Computed values

| Compound | Symmetry | Case | Functional | Result |
|---|---|---|---|---|
| AgAl4 | #187 | +2% biaxial strain in the (11-20) plane, other dimensions held | r²SCAN+D4 | D(E) averaged from about 0.2 eV below to about 0.2 eV above EF 0.354 states/eV per atom |
| MnFeAgGe | F-43m | - | PBEsol | D(E) averaged from about 0.2 eV below to about 0.2 eV above EF 0.585 states/eV per atom; average Fermi velocity 4.389 10⁵ m/s; spin polarization around the Fermi energy -7.43 %; largest local spin magnetic moment μ_spin 3.225 μ_B |